Computed values

r²SCAN predicts that Hf solute in AlNi (space group No. 221) (Δμ<sub>i</sub> ≤ 0 and vacancy E<sub>f</sub> ≥ 0 as the only bounds on the rich limits, no limits from other compounds) (remark: this method missed its lab check; this route is in doubt) has an equilibrium E<sub>a</sub> for Ni-vacancy-assisted diffusion from the ground-state site, Ni-rich of 6.75 eV, an activation energy for Al-vacancy-mediated diffusion at equilibrium under Ni-rich conditions, referenced to the most stable site of 2.74 eV, an activation energy for Ni-vacancy-mediated diffusion at equilibrium under Al-rich conditions, referenced to the most stable site of 3.58 eV and an equilibrium E<sub>a</sub> for Al-vacancy-assisted diffusion from the ground-state site, Al-rich of 3.80 eV.